First-principles data

| compound | system | method | remark | percentage contribution of vanadium to the conduction band minimum (CBM) [%] | conduction-band-edge spin splitting ΔE_c (minority − majority) [eV] |
|---|---|---|---|---|---|
| heavily vanadium-doped 3C-SiC (F-43m) with 1.56% silicon-site substitution (7.6×10²⁰ cm⁻³) | neutral dopants in a periodic supercell, lattice constants fixed at the undoped r2SCAN values, -42m site symmetry, without SOC | TASK on r²SCAN geometries | not checked against measurements; another form is close in energy, and other methods may prefer it | 5.2 | 0.024 |
| β-Ga2O3 (C2/m) with V on 8.33% of the Ga sites (3.2×10²¹ cm⁻³) | periodic array of neutral dopants, site beside 6 O, at the undoped r2SCAN lattice, no spin-orbit coupling | HSE06 on r²SCAN geometries | not checked against measurements | 1.6 | 0.020 |